First-principles data

At the GGA-PBEsol level, the band of the umbrella of CH3 bonded to N (6 modes per cell) at the reacting site after the step O-H* + HfCp(NMe2)3 → O-Hf(NMe2)3* + CpH on α-cristobalite SiO2(101) with 4.9 single silanols per nm² (1.6 nm² cell) (remark: not checked against measurements; the product may have lower forms) shows an infrared band strength per cell for out-of-plane polarisation of 4.5 km/mol.